Calculated properties

Q: What does SCAN+rVV10 give for Cs1 K2 Li3 O12 Se3 in #44?
A: The electron effective mass m* is 0.62 m0.

Task: estimate the r²SCAN+rVV10 result for Cr1 F5 K2 O1 in #63.
Answer: computed widest DOS gap near the Fermi level EF 1.661 eV and computed gap between the highest occupied and lowest unoccupied levels 1.661 eV

Q: What does r²SCAN+SOC give for a (100)-oriented In1 Pd2 Ti2 surface in #127 (7.4 Å thin film)?
A: The E_surf is 1.83 J/m².

Task: estimate the DFT (LDA) result for V2CdBr6 in C2/m.
Answer: largest single-site spin moment (m_max) 2.783 μB

Task: estimate the DFT-r2SCAN result for an Al dopant on a Pb site (Al(Pb)) in Cl6 Cs1 In1 Pb1 in #149 (1 out of 6).
Answer: total magnetization of the cell 1.001 μB and largest single-site spin moment (m_max) 0.144 μB

Task: estimate the DFT-PBEsol result for Cr1 Cs1 Se2 in #160.
Answer: magnetic moment 0.75 μB per atom

Task: estimate the DFT-HSE06 result for a (101)-oriented Cu4 Sn2 Sr1 surface in #140 (14.0 Å thin film).
Answer: DOS within ~0.2 eV of EF 0.284 states/eV per atom

Task: estimate the DFT-r2SCAN result for a C dopant on a P site (C(P)) in Mg1 P1 Pt5 in #123 (1 out of 4).
Answer: DOS within ~0.4 eV of EF 0.449 states/eV per atom

Task: estimate the vdW-DF result for a (110) film of Bi1 Ga1 Sn1 (~12 Å thick, outermost Ga replaced by In).
Answer: DOS within ~0.2 eV of EF 0.475 states/eV per atom

Task: estimate the r²SCAN+D3(BJ) result for S2 Se4 Sn2 V1 in #8.
Answer: magnetic moment 0.11 μB per atom

Task: estimate the DFT-r2SCAN result for a (100)-oriented Ga2 Pt7 Sn1 surface in #139 (4.0 Å thin film).
Answer: mean NN distance 2.568 angstrom, extent of the slab's atomic coordinates along the surface normal 2.482 angstrom and closest atom–atom distance 2.481 angstrom

Q: What does DFT-r2SCAN give for a Ga dopant on a Zn site (Ga(Zn)) in B1 F5 Zn1 in #15 (1 out of 4)?
A: The energy of substitution is 1.88 eV.